Computed values

At the G0W0 with spin-orbit coupling level, Ca4Bi2O (I4/mmm) shows a theoretical band gap of 1.4 eV.